bare Mo(110), reaction MoCl5 → MoCl4* + Cl* at a full inhibitor layer of FC6H4NH2 (bound by FC6H4NH2 → C6H5NF* + ½ H2; 2.6 per nm²), 1.54 nm² cell / r2SCAN+rVV10 (remark: not checked against measurements; other bonds change too; the inhibitors move aside, over an unknown barrier) / ΔE_rxn (separated reactants → adsorbed products) -3.08 eV
bare TiN(100), reaction [C4H6O2]H* + RuO4 → [C4H6O2]ORuO2(OH)* at a full inhibitor layer of butanoic acid (bound by nPrCOOH → C4H7O2* + ½ H2; 5.6 per nm²), 1.78 nm² cell, gas at 10 Pa / transition-state theory on rev-vdW-DF2//r2SCAN+rVV10 (remark: not checked against measurements; an unconfirmed saddle; each molecule is taken to wait as the bound ion; its electronic state is in doubt; the adsorbed precursor is ionized, so this holds only at about one per cell; the product can fall back, so it assumes a further step that takes 1 s; with estimated vibrations) / log10 of the site-normalised net rate (s⁻¹) at 150 °C, parallel reactions not considered -7.1 / log10 of the site-normalised net rate (s⁻¹) at 250 °C, parallel reactions not considered -6.8 / log10 of the site-normalised net rate (s⁻¹) at 350 °C, parallel reactions not considered -7.8